Computed values

According to hybrid DFT (HSE06), a Be vacancy defect in BeZn₄S₅ in I4̄m2 has a (0/2+) defect level above the top of the valence band of 0.56 eV, a (0/2+) defect level below the bottom of the conduction band of 3.20 eV, a (-/0) defect level above the top of the valence band of 0.66 eV, a (-/0) defect level below the bottom of the conduction band of 3.10 eV, a (2-/-) defect level above the top of the valence band of 0.95 eV and a (2-/-) defect level below the bottom of the conduction band of 2.81 eV.